Formula & System & Theory & Remark & Incorporation energy of the added N relative to N₂ at 0 K, uncorrected [eV] \\
\hline
wurtzite-phase Al₀.₆₇Sc₀.₃₃N(0001) layer between two platinum (111) contacts held at the same potential & 8 cation planes thick, ordered alloy with zigzag chains of the rarer cation, fcc Pt strained to fit the film, abrupt single-domain model, polarized from bottom to top, with one added N atom in the layer of cation plane 4 from the bottom, one per 55 Å², neutral cell & RPBE on r2SCAN+rVV10 geometries & not checked against measurements & 3.75 \\